Computed values

Within r2SCAN, ZnInAl (space group P4/nmm, no. 129) is found to have a calculated bandgap energy of 0.00 eV.